Computed values

- SmNb2N4 (Pnma, #62), (100) surface: DFT-r2SCAN work function φ 2.50 eV
- γ′-Ni3Ga, (221) surface: DFT-r2SCAN work function φ 4.57 eV
- HfAl (Pnma), (112) surface: DFT-r2SCAN work function φ 4.02 eV
- Li3ZnGa6 (R-3m, #166), (10-14) surface: r²SCAN+rVV10 work function φ 4.20 eV
- Tb2MgNi2Cd2 (Cmmm, #65), (061) surface, no spin: DFT-r2SCAN work function φ 3.49 eV
- V3Ru4Si (R-3m), (10-11) surface: DFT-r2SCAN work function φ 4.32 eV
- HfGaGe (Cmcm), (021) surface: DFT-r2SCAN work function φ 4.15 eV
- SrPtIn4 (Cmcm, #63), (021) surface: DFT-r2SCAN work function φ 3.27 eV
- RbCuTe2 (P4/nmm, #129), (102) surface: r²SCAN+rVV10 work function φ 4.31 eV
- Mn3Fe2Si3 (P63/mcm, #193), (10-10) surface: DFT-r2SCAN work function φ 4.91 eV
- WNiSi (Pnma, #62), (111) surface, no spin: DFT-r2SCAN work function φ 4.71 eV
- ScHf5N5 (C2/m), (201) surface: DFT-r2SCAN work function φ 2.71 eV